Simulation summary

Mg3BN3 [P4/mmm, No. 123]
functional: r2SCAN0
theoretical band gap: 2.31 eV

Fe2CoPd2Ni [P4mm, No. 99]
functional: DFT (PBEsol)
remark: without LO-TO splitting
highest zone-center phonon: 262 cm-1

Cs2K2CdP2 [R-3m, No. 166]
functional: SCAN
volume: 40.7 Å³/atom

Hf2V3Rh [R-3m, No. 166]
functional: SevenNet-l3i5 (machine-learned potential)
lowest optical phonon at the zone centre (negative if imaginary): 49.20 cm⁻¹

Au3NbTe4 [P-43m], -1% biaxial strain in the (110) plane
functional: r2SCAN meta-GGA
density: 8.114 g/cm³
mean distance to the nearest neighbour: 2.712 Å
shortest distance from Nb to its first shell of neighbours: 2.722 Å
longest distance from Nb to its first shell of neighbours: 2.723 Å
strain normal to the (110) plane: 0.740 %

SrScRu2Ge2 [P4mm, No. 99]
functional: HSE06 hybrid DFT
remark: doubtful: it includes the strain energy of another functional's geometry
formation energy: -0.65 eV/atom

rhombohedral Ni3Se2
functional: LAK
remark: doubtful: it includes the strain energy of another functional's geometry
formation energy: -0.22 eV/atom
expt.: formation enthalpy -179.5 kJ/mol (298.15 K, direct reaction calorimetry)

Cu2CaGeSe4 [I-42m, No. 121]
functional: DFT (PBEsol)
electron effective mass: 0.12 m_e